Calculations on C on Si's site with added F near the interface of SiO2 on the polar faces of 4H-SiC (3.2 Å into the 4H-SiC from interface 1, the Si face, (0001), of 4H-SiC against SiO2) with TASK (remark: one site in one model; includes a wider rearrangement of the stack; its depth differs with its charge; the same calculation in HSE06 missed its lab check) yield a position of the +3/+1 charge transition level relative to the valence-band maximum of 4H-SiC of 0.32 eV.